Within PBEsol ΔSCF on r2SCAN+rVV10 geometries, an O atom (bonded to C) of intact adsorbed CO on a-InGaZnO$_4$ (6.9 OH/nm²) (surface coverage 0.86 nm⁻²) (remark: not checked against measurements; one small patch, and a learned potential made the glass; the surface is metastable, as it has a lower form; at best metastable, as a reacted form is lower; a bond of the surface opens) is found to have an E$_B$(O 1s) − E$_B$(O 1s, O bonded to C in CO gas) of -6.40 eV.
Within r2SCAN+rVV10, an isolated slab with 6 metal-atom layers built from bulk P21/c ZrO$_2$ in the (010) orientation (27 Å² surface cell, 1 NH$_3$ added to each of the top and bottom faces) (remark: not checked against measurements) is found to have a specific surface energy (mean of both faces, relative to the crystal and free NH3 at 0 K) of 1.12 J/m^2, a total energy referenced to the bulk monoclinic (P21/c) crystal and isolated NH$_3$ molecules at T = 0 K of 312.1 meV per cation and a mean NH$_3$ uptake energy per molecule, relative to the adsorbate-free film (negative if downhill) of -0.807 eV.